First-principles data

Formula	Space group	Theory	Remark	Result
Ti7TaSiC3	Cm	RPBE	doubtful: it includes the strain energy of another functional's geometry	energy of formation -0.43 eV/atom
AlTaO₄ (aluminum tantalum oxide)	#4	DFT (PBEsol)	doubtful	hole mass (harmonic mean over directions) 2.241 m_e
La-Pd compound LaPd	#63	DFT (PBE)	-	density of states within about 0.2 eV of the Fermi level 0.792 states/eV per atom; mean Fermi velocity 4.695 10⁵ m/s
Al3Mn	Pm-3m	DFT (r2SCAN)	doubtful	bulk modulus 82 GPa